Computed values

intermetallic Au5Cu2 [C2/c] | r2SCAN+SOC | density of states within about 0.4 eV of the Fermi level: 0.307 states/eV per atom
ScZrSi [P4/nmm] | LDA (VWN) | density of states within about 0.4 eV of the Fermi level: 0.829 states/eV per atom
Zr5Te6 [P-3m1] | LDA | density of states within about 0.4 eV of the Fermi level: 0.627 states/eV per atom
IrPt2CuAl8 [C222], neutral Al-on-Pt antisite (next to 8 Al and 2 Ir), 36-atom cell | PBEsol | density of states within about 0.4 eV of the Fermi level: 0.408 states/eV per atom
intermetallic Hf3Ti2W [Cmmm] | WC | density of states within about 0.4 eV of the Fermi level: 1.479 states/eV per atom
intermetallic RhZnSn [F-43m], Zn-site Ni (Ni_Zn), 1 out of 8 | r2SCAN+rVV10 | density of states within about 0.4 eV of the Fermi level: 0.497 states/eV per atom
Y4AuGaO (yttrium gold gallium oxide) [P2_1/m], neutral missing Y atom (v_Y) (next to 1 Au and 1 O), cell size N_atoms = 28 | vdW-DF-C09 | density of states within about 0.4 eV of the Fermi level: 0.636 states/eV per atom
intermetallic Ir8Ni3 [C2/m] | PBEsol | density of states within about 0.4 eV of the Fermi level: 1.183 states/eV per atom
intermetallic Mg2HfGa5 [P-1], neutral interstitial Ga (Ga_i), cell size N_atoms = 32 | OFR2 (remark: doubtful) | density of states within about 0.4 eV of the Fermi level: 0.346 states/eV per atom
intermetallic YSc2Al [P4/mmm], Y-site Hf (Hf_Y), 1 out of 8 | PBEsol | density of states within about 0.4 eV of the Fermi level: 1.170 states/eV per atom
TaNbCAs [P-6m2], As-site Si (Si_As) (next to 6 Nb), 1 out of 8 | HSE06 | density of states within about 0.4 eV of the Fermi level: 0.267 states/eV per atom
T′-phase La2CuO4, La-site Sc (Sc_La), 1 out of 10 | vdW-DF2 | density of states within about 0.4 eV of the Fermi level: 0.204 states/eV per atom
intermetallic La4Sn3 [I-43d], La-site Ca (Ca_La), 12.5% Ca-doped | optB88-vdW | density of states within about 0.4 eV of the Fermi level: 0.758 states/eV per atom
intermetallic MgTi2Pd9 [P4/mmm], neutral antisite Mg on the Pd sublattice (Mg_Pd) (site 4 of 4), cell size N_atoms = 48 | PBEsol | density of states within about 0.4 eV of the Fermi level: 0.505 states/eV per atom
intermetallic MoCr4 [I4/m], neutral missing Cr atom (v_Cr), cell size N_atoms = 25 | r2SCAN (remark: doubtful: the average over energy may be far from the value at the Fermi level itself, and can even change the other way) | density of states within about 0.4 eV of the Fermi level: 0.734 states/eV per atom
intermetallic Ta2Nb2Ru [I4/mmm], Ta-site Hf (Hf_Ta), 1 out of 10 | r2SCAN+SOC | density of states within about 0.4 eV of the Fermi level: 0.642 states/eV per atom